First-principles data

| Formula | Symmetry | System | Method | Remark | Result |
|---|---|---|---|---|---|
| α-cristobalite SiO2(101) with 4.9 single silanols per nm² | - | reaction O-H* + WCl6 → O-WCl5* + HCl (first ligand exchange), 1.63 nm² cell | RPBE//r2SCAN+rVV10 | r2SCAN+rVV10 missed its lab check on barriers; a lower path may exist | activation energy E_a measured from the adsorbed state 1.22 eV; transition-state energy relative to the separated reactants 1.52 eV; reverse barrier from the adsorbed products 1.19 eV; effective barrier with desorption included (largest climb from any state to a later one along the reaction path) 1.52 eV |
| bare Co(0001) slab | - | I atom (bonded to 3 Co of the surface; one of 4 alike) of reacted SiI4 (split into Si (on Co) and 4 × I (on Co)), coverage 1.19 per nm² | r2SCAN+rVV10 | other products may be lower | min. I-Co bond length (to surface) 2.61 Å; maximum bond length r_max(I–Co_surf) 2.69 Å; height above the topmost non-hydrogen atom of the adsorbate-free surface 2.3 Å |
| SnF4 (001) | - | ligand transfer F* + SiCl3(CH3) → Cl* + SiFCl2(CH3), which hands Cl to a top Sn atom (originally bonded to 6 F), 1.65 nm² cell | transition-state theory on r2SCAN+rVV10 | this method missed its lab check on barriers | common logarithm of the reaction frequency per free site in s⁻¹ at 150 °C, gas supplied at 1 Torr -6.5; common logarithm of the reaction frequency per free site in s⁻¹ at 250 °C, gas supplied at 1 Torr -5.3; common logarithm of the reaction frequency per free site in s⁻¹ at 350 °C, gas supplied at 1 Torr -4.4; log10 of the unimolecular rate constant in s⁻¹ at 150 °C, adsorbed state to transition state 1.1; log10 of the unimolecular rate constant in s⁻¹ at 250 °C, adsorbed state to transition state 3.1; log10 of the unimolecular rate constant in s⁻¹ at 350 °C, adsorbed state to transition state 4.4 |
| β-Ga2O3 | C2/m | C on O's site next to Hf on Ga's site, in its lowest form at each charge | HSE06 | not checked against measurements | change in defect formation energy at -1.5% volumetric strain under hydrostatic deformation, charge state -1, Fermi level at the VBM 301 meV; change in defect formation energy at +1.5% volumetric strain under hydrostatic deformation, charge state -1, Fermi level at the VBM -296 meV; change in defect formation energy at -2% biaxial strain in the (001) plane for charge state -1, with the Fermi level at the VBM 605 meV; change in defect formation energy at +2% biaxial strain in the (001) plane for charge state -1, with the Fermi level at the VBM -679 meV; formation energy change ΔE_form at the VBM for defect charge -1 (uniaxial stress ∥ [100], -1% strain) 76 meV; formation energy change ΔE_form at the VBM for defect charge -1 (uniaxial stress ∥ [100], +1% strain) -74 meV |
| aqueous oxidation of the Si-As bond of SiH2(OH)-AsH2 (a cluster model of arsenic-doped silicon) by H2O2 with NH3 | - | 3 further explicit waters, etchant at 1 mol/L, its parts already together, multistep oxidation | r2SCAN-D4/SMD//B3LYP-D4 | this method missed its lab check | Gibbs free energy of the reactant complex relative to the separated reactants at 25 °C 9.3 kJ/mol; ΔG‡(TS1) vs. separated reactants (Si–O formation + H transfer, 25 °C) 37.0 kJ/mol; ΔG of the adduct intermediate with respect to the separate reactants at 25 °C 23.4 kJ/mol; Gibbs free energy change from the free reactants to the second transition state (As–O bond forms as the Si–As and O–O bonds break and hydrogen is transferred) at 25 °C 13.2 kJ/mol; ΔG(separated reactants → product complex) at 25 °C -364.1 kJ/mol |
| aqueous cleavage of the In-O bond of In(OH)2(H2O)-OZn(OH)(H2O)2 (a cluster model of an oxide of In, Ga, Zn or Sn, such as IGZO or ITO) by HF with H3O⁺ | - | 3 further explicit waters, etchant at 1 mol/L, its parts already together, a path on which the metal first binds the new group | PBE0-D3(BJ)/SMD//B3LYP-D4 | this method missed its lab check; includes the metal's uptake of water; the metal may hold too few waters; forms with a further bridge, which can be much lower, were left out | Gibbs free energy of the reactant complex relative to the separated reactants at 25 °C -82.9 kJ/mol; Gibbs free energy of the intermediate (bond intact, new non-water ligand on the metal) relative to the separated reactants at 25 °C -95.4 kJ/mol; ΔG‡ of the second TS (In–O scission with H transfer, 25 °C) measured from the separated reactants -56.1 kJ/mol; ΔG(separated reactants → product complex) at 25 °C -75.3 kJ/mol |
| first intermediate in the aqueous cleavage of the Si-Si bond of Si(OH)F-Si on an edge of a ten-atom cage cut from silicon and capped with H, as on a (100) face (a cluster model of silicon) by acid hydrolysis with H3O⁺ | - | 3 further explicit waters, etchant at 1 mol/L, associative path; at this point: adduct | B3LYP-D4/C-PCM | - | Si–Si distance to the leaving group 2.354 Å |
| Pt (platinum) | No. 225 | Pd_Pt at the unstable stacking fault along the 1/6[11-2] slip path on (111) | r2SCAN | not checked against measurements | E_seg at the site nearest the fault plane, negative for binding -0.004 eV; segregation energy at the lowest-energy site near the fault (negative = bound) -0.015 eV; change in fault energy per 1% of sites, estimated for a dilute random solid solution -1.4 mJ/m² |
| ordered Hf0.5Zr0.5O2 | No. 2 | Be substitutional on Zr, an ordered alloy, with the pure elements as reservoirs | rev-vdW-DF2 with HSE06 band edges | not checked against measurements | defect formation energy with E_F halfway between the VBM and CBM 5.34 eV; stable charge state q at midgap E_F -2 e |
| Sc at the Σ9 (114)[1-10] symmetric tilt boundary in body-centred cubic Mo | - | 1.19 solute atoms per nm² | r2SCAN | this method missed its lab check | most negative segregation energy among the sites, from the most stable site in bulk Mo (negative = attractive) -1.38 eV |
| diamond-cubic Ge | Fd-3m | B on Ge's site next to interstitial F, at the measured lattice, charge 0, Cs symmetry, local vibrational mode: the 3rd highest of 4 | r2SCAN | - | change in harmonic wavenumber when the defect's boron-11 atom is replaced by boron-10 25.8 1/cm |
| reaction SiH2I2* → SiH2I* + I* on Si-terminated IrSi(011) (axes b < a < c) precovered with 4.4 PF3 per nm² | - | 1.57 nm² cell | RPBE//rev-vdW-DF2 | it binds differently on the clean surface; the clean surface's value is doubtful | transition-state energy relative to that on the clean surface, both referenced to the gas phase 2.42 eV |
| gallium antimonide-I | - | Te–Si complex (Te_Sb–Si_Sb), charge 0, Cs symmetry | RPBE at r2SCAN's lattice | - | average Si–Ga bond length (4 bonds of the defect Si, 64-site supercell, single k-point) 2.423 Å |
| subsurface interstitial B under the Si/Ti-terminated Ti5Si3(0001) surface | - | 2.1 B atoms/nm², most stable site 2.15 to 4.3 Å deep | rev-vdW-DF2 | this method missed its lab check on pure metals | absorption energy of B relative to BH3(g) − 3/2 H2(g) (negative = exothermic) -2.34 eV; energy relative to adsorbed B -1.92 eV |
| gas-phase ion-pair formation e⁻ + NbCl5(NMe3) → NbCl4(NMe3)⁺ + Cl⁻ + e⁻ | - | - | r2SCAN-D4//ωB97X-D3(BJ) | not checked against measurements | minimum energy thermochemically required for the reaction at 0 K 6.36 eV |
| Ru (ruthenium metal) | No. 194 | in shear on (0001) along [2-1-10], other stresses relaxed | r2SCAN | not checked against measurements; in r2SCAN an instability sets in before the peak | γ_eng at τ_peak 15.9 % |
| near-interface N_O in an a-Al2O3/a-InGa3Zn2O8 stack | - | 6.3 Å into the amorphous InGa3Zn2O8 from interface 1, at a site bonded to 1 Ga + 2 In + 1 Zn | r2SCAN | one site in one model; a metastable level in HSE06; the glass itself may hold the carrier; includes a wider rearrangement of the stack; a lower state of another sort isn't counted; not converged with the cell's size; an unsure charge correction; the same calculation in HSE06 missed its lab check | E_t − E_v (+5/+4), a-InGa3Zn2O8 1.25 eV; E_t − E_v (+4/+3), a-InGa3Zn2O8 1.37 eV |
| amorphous In-Ga-O with In:Ga = 1:2 | - | Ga atom (bonded to 4 O; to 5 O without the defect; 3.03 Å from the defect) at an O vacancy holding one H (charge +1; as H on metal; the missing O was bonded to 1 In and 3 Ga; nearest metals Ga at 1.9 Å, Ga at 1.9 Å, Ga at 2.4 Å, In at 2.7 Å and Ga at 3.2 Å) | r2SCAN | not checked against measurements; a learned potential made the glass; without the cell's charged background, about 0.2 eV higher per unit of positive charge; with the core hole its sign may differ | initial-state ΔBE(Ga 1s) vs. the Ga mean in the defect-free film 0.20 eV; Ga 1s binding energy shift without final-state effects, relative to the same atom in the absence of the defect 0.13 eV |
| •C≡Si3 center with O added close to the SiO2/4H-SiC{0001} interface | - | 0.9 Å into the 4H-SiC from interface 2, the C face, (000-1), of 4H-SiC against SiO2 | HSE06 | one site in one model; this method missed its lab check | isotropic 17O hyperfine splitting constant of the atom bearing the most spin density, in the 0 charge state -43.6 MHz |
| monolayer of Al2SeTe2 adopting the α-In2Se3 structure, layer sequence Te–Al–Te–Al–Se from top to bottom | - | the polar form is the one with its fourfold metal below, in a form with sixfold metals and the middle anion centred (AbCaB), on its own relaxed lattice | PBEsol | not checked against measurements; rough, as the gap is nearly or fully closed; the gap closes away from the polar form, so it's sensitive to the k-mesh | energy difference ΔE with respect to the polar phase -16.03 meV per 5-atom cell |
| MFM capacitor at V = 0 (film: Pca21 Hf0.5Zr0.5O2 (001), both electrodes: Mo (110)) | - | 8 cation planes thick, ordered alloy, bcc Mo strained to fit the film, abrupt single-domain model, polarization counted from cubic fluorite, with Ti in place of all the outermost cations at its top interface, polarized away from the top interface | PBEsol on r2SCAN+rVV10 geometries | not checked against measurements | out-of-plane electric field in the film (negative when opposite to the polarization) 2.2 MV/cm |
| uncoated RuAl(110) substrate | - | ordered monolayer of the amine C8H19N (R-NH2 → RNH2*, R = octyl) | rev-vdW-DF2 | this kind of calculation missed its lab check; r2SCAN+rVV10's magnetism here may be an artefact | most stable coverage by energy per molecule (among 3.19, 3.99 and 5.32) 3.19 molecules/nm² |
| Mn_6 cluster adsorbed on a freestanding MoS2 monolayer with a top-side S vacancy concentration of 1/16 | - | unreacted with the surface | HSE06+D3(BJ)//r2SCAN+rVV10 | the same calculation in r2SCAN+rVV10 missed its lab check; the program warned about an electronic state; its magnetic state differs between methods; the flat form isn't level | E_upright/heaped − E_flat -0.39 eV |
| amorphous In-Zn-O with In:Zn = 1:5 | - | Zn atom (bonded to 4 O at 1.97 to 2.04 Å), defect-free, quenched sample 3 | r2SCAN | such values missed their lab check; a learned potential made the glass | zinc-67 quadrupolar coupling C_Q 20.3 MHz; electric-field-gradient (EFG) asymmetry η 0.04 |
| capacitor at V = 0 (film: wurtzite Zn0.67Mg0.33O (0001), both electrodes: HfN (111) with N termination) | - | 8 cation planes thick, ordered alloy with zigzag chains of the rarer cation, rock-salt HfN strained to fit the film, abrupt single-domain model | r2SCAN+rVV10 | this method missed its lab check; an electrode reconstructed; a band edge is near the Fermi level in r2SCAN+rVV10, so carriers may spill into the film; includes any change in the interface's bonding | switching-induced shift of the electron injection barrier (P away from minus toward the electrode) 0.68 eV; λ_eff 0.038 Å |
| isolated Sr atom on free-standing monolayer 1H-MoS2 with one Re-for-Mo substitution | - | where it lands, in a periodic sheet of 81 atoms | HSE06+rVV10 on r2SCAN+rVV10 geometries | - | E_HOMO − E_vac (atom side) -3.58 eV; energy of the lowest unoccupied state referenced to the atom-side vacuum level -2.92 eV |
| Zn0.67Mg0.33O in the flat-layer P6_3/mmc-type hexagonal structure (planarity imposed), 4.17% of cation sites occupied by Sr | - | stress-free, one quasi-random Zn30Mg16Sr2O48 cell | r2SCAN | not checked against measurements | energy relative to the wurtzite-type (B4) structure 66.8 meV per formula unit |
| cubic boron nitride | - | vacancy–S complex (V_B–S_N), charge -1, spin 1/2, about C3v symmetry, nucleus: N with 3 B at 1.49 to 1.51 Å, 2.35 Å from the atom with the most spin, mean of 3 alike | r2SCAN on HSE06 geometries | in a test radical the isotropic part was over 25% off the all-electron value | isotropic ¹⁴N hfcc 26.3 MHz; ¹⁴N anisotropic hyperfine constant b (A∥ = a + 2b) 8.87 MHz |
| amorphous In-Ga-Zn-O (In:Ga:Zn = 1:3:2) | - | O atom (bonded to 1 Ga and 2 Zn; 2.94 Å from the defect) at an O vacancy (charge +2; the missing O was bonded to 1 In, 1 Ga and 2 Zn; nearest metals Ga at 2.0 Å, Zn at 2.1 Å, Zn at 2.5 Å, In at 2.7 Å and Ga at 3.5 Å) | HSE06 on r2SCAN geometries | such values missed their lab check; a learned potential made the glass; includes a lasting rearrangement of the glass | ¹⁷O quadrupolar coupling constant C_Q 4.44 MHz |
| loss of CH2CHCH2 from adsorbed Ni(CH2CHCH2)2, giving Ni(CH2CHCH2)* and CH2CHCH2*, on Si-terminated NiSi2(111) already carrying 5.2 CH2CHCH2 per nm² | - | 1.15 nm² cell | rev-vdW-DF2 | the layer has a lower arrangement that the search missed; the layer rearranges into a higher form than its reference, and a lower one may exist; the search may have missed a lower arrangement of the layer | Ni-C bond length in the transition state (breaking bond) 3.05 Å; magnitude of the TS imaginary frequency with the slab atoms held fixed 46 1/cm; net Bader charge on the adsorbate in the activated complex -1.20 e; ΔE_ZPE‡ for the forward reaction 0.05 eV |
| w-aluminum nitride | - | Mg–Mg complex (Mg_Al–Mg_Al), charge 0, spin 1, about Cs symmetry, nucleus: Mg with 4 N at 1.97 to 2.29 Å, part of the defect, 2.02 Å from the atom with the most spin | PBEsol on HSE06 geometries | the isotropic part lacks core polarization | A_iso(²⁵Mg) 3.63 MHz; b(²⁵Mg) = (A∥ − a)/2 -0.77 MHz |
| amorphous In-Ga-Zn-O (In:Ga:Zn = 1:4:1) | - | Zn atom (bonded to 4 O at 1.85 to 2.07 Å), defect-free, quenched sample 7 | r2SCAN | such values missed their lab check; a learned potential made the glass | zinc-67 quadrupolar coupling C_Q 40.1 MHz; electric-field-gradient (EFG) asymmetry η 0.58 |